Computed values

According to vdW-DF, NbPt2 (space group Fd-3m) has a bulk elastic modulus of 216 GPa.
Experiment gives Sr (Fm-3m) a Young's modulus of 15.7 GPa. Experiment gives Sr (α (A1), Fm-3m) a shear modulus of 6.03 GPa (298 K) and a Poisson's ratio of 0.28 (298 K). According to WC, body-centered cubic Sr has an average DOS within approximately ±0.2 eV of the Fermi level of 0.860 states/eV per atom, a mean carrier speed at the Fermi energy of 3.280 10⁵ m/s, an arithmetic mean of the Voigt and Reuss shear moduli of 9.39 GPa, a Young's modulus E in the Hill approximation of 23.39 GPa and a Poisson's ratio from the Hill-averaged bulk and shear moduli of 0.245.
According to HSE06, the Sr-Ag-Zn compound SrAg4Zn (space group P-6m2) has a ΔEf of -0.18 eV per atom.
According to r2SCAN, SrZnF4 (strontium zinc fluoride) (space group Cmcm) has a ρ_calc of 4.486 g/cm3, an average nearest-neighbor distance ⟨dNN⟩ of 2.084 Å, a length of lattice vector a of 4.117 Å, a unit cell dimension b of 14.89 Å, a cell parameter along the c axis of 5.531 Å and an average distance from the Zn site to its 6 nearest neighbors of 2.014 Å.
At the PBEsol level, Sr2RhZnN (space group P4/mmm) shows a bulk elastic modulus of 70 GPa.
According to r2SCAN+SOC, the Hf-Ti-Cu compound Hf2Ti2Cu3 (space group P3m1) has a calculated E_gap of 0.00 eV.
At the revTPSS level, BaCaBiF (barium calcium bismuth fluoride) (space group P4/nmm) shows a calculated Eg (direct) of 1.108 eV.
According to mBJ, LiSr2AuO4 (lithium strontium gold oxide) (space group P4/mmm) (biaxial ε∥ = -1%, (001) plane) has a calculated E_gap of 2.73 eV.